Computed values

Task: estimate the N12 result for the Y₃Au₅(10-10) surface in P-62m (18.9 Å film).
Answer: workfunction 3.15 eV

Task: estimate the MS1 result for a Mg substitutional on Mn in AlB2-type MnB₂ in P6/mmm (1 in 8) (remark: doubtful: it includes the strain energy of another functional's geometry).
Answer: substitution energy E_sub 0.93 eV

Task: estimate the r2SCAN result for the V₅Cr(10-10) surface in P6₃/mmc (12.8 Å film).
Answer: calculated electronic band gap 0.00 eV

Q: What does SevenNet-0 (machine-learned potential) give for Hf₂TiSi₂ in P4/mbm?
A: The G_VRH is 57.21 GPa, the VRH Young's modulus is 151.7 GPa, the second-order elastic constant C11 is 215.8 GPa, the second-order elastic constant C12 is 103.3 GPa, the second-order elastic constant C13 is 118.4 GPa and the second-order elastic constant C33 is 195.4 GPa.

Q: What does MACE-MPA-0 (machine-learned potential) give for a Zr substitutional on La (site 1 of 2) in LaZnSn in P6₃/mmc (1 in 12)?
A: The substitution energy E_sub is 1.80 eV.

Q: What does r2SCAN give for the (101) surface of Ti2VGe2 in P4/mbm (6.2 Å film)?
A: The workfunction is 4.05 eV.

Task: estimate the r2SCAN-L result for the ZrTiCu(100) surface in I4mm (9.2 Å film).
Answer: workfunction 3.56 eV

Task: estimate the PBEsol result for BeIn₂SiN₄ in I-42m.
Answer: cell volume per atom 11.6 Å3/atom

Task: estimate the r2SCANh result for scheelite-type BaWO₄ in I4₁/a.
Answer: calculated max. energy gap near EF 6.168 eV and calculated highest occupied to lowest unoccupied eigenvalue gap 6.168 eV

Q: What does PBEsol give for an In substitutional on Pd (site 1 of 4) in Pt₃Pd₇ in P-1 (1 in 21)?
A: The mean density of states in a window of roughly ±0.4 eV centred on EF is 1.486 states/eV per atom.

Q: What does PBEsol give for MoNiCu2 in P4mm?
A: The cell volume per atom is 12.1 Å3/atom.

Task: estimate the PBEsol result for the neutral Zn vacancy (next to 4 Sc, 3 Zn and 4 Zr) in Sc₂Zr₃Zn₂ in R3m (28-atom cell, from the pure elements).
Answer: formation energy E_f 1.82 eV

Q: What does HSE03 give for the Pt₄NiAg(110) surface in P4/mmm (7.8 Å film)?
A: The net magnetic moment μ is 0.34 μB per atom.

Task: estimate the HSE12s result for the CoPt₃(11-20) surface in R-3m (8.2 Å film).
Answer: mean density of states in a window of roughly ±0.2 eV centred on EF 0.356 states/eV per atom, spin polarisation in the vicinity of the Fermi level -28.97 % and maximum local spin moment 2.564 μ_B

Task: estimate the r2SCAN result for a neutral H vacancy in Ni2H in P-3m1 (27-atom cell).
Answer: mean radial shift ⟨Δr⟩ of the defect's first neighbours (negative if inward) -0.033 Å and maximum host-atom displacement 0.033 Å

Q: What does rev-vdW-DF2 give for Bi₆Te₇S in Cm?
A: The formation energy from the elements is -0.18 eV/atom.

Q: What does HSE06 give for Co₈Mn₃AlGa₄ in Pm-3m?
A: The net magnetic moment μ is 1.29 μB per atom.

Q: What does r2SCAN give for the Cr₃Co(001) surface in Cmcm (4.0 Å film) (remark: doubtful: it includes the strain energy of another functional's geometry)?
A: The surface energy per unit area is 2.79 J m-2.

Q: What does r2SCAN+SOC give for the neutral Pd vacancy (site 2 of 4) in LaPd₉In₂ in P4/mmm (24-atom cell)?
A: The mean density of states in a window of roughly ±0.4 eV centred on EF is 0.508 states/eV per atom.

Q: What does PBEsol give for the RbSr₂TaO₅(010) surface in Immm (6.2 Å film)?
A: The VBM depth below vacuum is 4.75 eV.

Task: estimate the PBEsol+DMFT result for Cd substituting for Al (next to 6 Ni) in ZrNiCuAl in P-3m1 (1 in 8).
Answer: largest local d moment surviving at long times in the paramagnet 0.068 μ_B and instantaneous d-shell moment (maximum over sites) 1.024 μ_B

Q: What does r2SCAN+rVV10 give for a Ga substitutional on Ni in wolframite-type NiMoO₄ (1 in 4) (remark: not the ground state)?
A: The total spin magnetic moment of the cell is 5 μ_B and the maximum local spin moment is 1.591 μ_B.

Task: estimate the r2SCAN+D3(BJ) result for Mo₂S₃Te in P2/m.
Answer: calculated max. energy gap near EF 0.577 eV and calculated highest occupied to lowest unoccupied eigenvalue gap 0.577 eV

Task: estimate the HSE06 result for the (110) surface of LaN2 in Fm-3m (8.1 Å film) (remark: doubtful: it includes the strain energy of another functional's geometry).
Answer: surface energy per unit area -3.21 J m-2

Q: What does r2SCAN give for an Al substitutional on Fe in GdFe₂ in Fd-3m (1 in 16) (remark: doubtful)?
A: The total spin magnetic moment of the cell is 86.18 μ_B.

Task: estimate the r2SCAN+D3(BJ) result for a Sn substitutional on Ge in CaGeO₃ perovskite in Pnma (1 in 8).
Answer: substitution energy E_sub 0.24 eV

Task: estimate the HSE06 result for the neutral Hg vacancy in MgHgI₂ in P6₃/mmc (32-atom cell).
Answer: calculated max. energy gap near EF 3.531 eV and calculated highest occupied to lowest unoccupied eigenvalue gap 3.531 eV

Task: estimate the WC result for a neutral Ga vacancy (5-fold site) in CaAuZnGa2 in Imm2 (25-atom cell, from the pure elements) (remark: doubtful: it includes the strain energy of another functional's geometry).
Answer: formation energy E_f 1.40 eV

Task: estimate the r2SCAN+rVV10 result for Au₆Ag₁₅Zn₁₀Ni₂ in Cm (close pair) (remark: doubtful: it includes the strain energy of another functional's geometry).
Answer: pair association energy (negative favors association) 0.231 eV

Task: estimate the PBEsol result for the (100) surface of VFe2Pt2 in C2/m (8.9 Å film) (remark: doubtful).
Answer: mean density of states in a window of roughly ±0.2 eV centred on EF 0.981 states/eV per atom, spin polarisation in the vicinity of the Fermi level -39.21 % and maximum local spin moment 3.020 μ_B

Q: What does LDA (VWN) give for rock-salt InP in Fm-3m (remark: doubtful)?
A: The mean density of states in a window of roughly ±0.4 eV centred on EF is 0.427 states/eV per atom.

Task: estimate the mBEEF result for CrPtPd₆ in P4/mmm.
Answer: mean density of states in a window of roughly ±0.4 eV centred on EF 1.216 states/eV per atom, spin polarisation in the vicinity of the Fermi level 39.92 % and maximum local spin moment 3.503 μ_B